DFT results

[r²SCAN] tetragonal MgY2Se3 (I4/mmm, #139): ΔEf = -1.81 eV atom⁻¹
[LDA] scheelite zirconium orthogermanate (remark: doubtful: it includes the strain energy of another functional's geometry): ΔEf = -2.95 eV atom⁻¹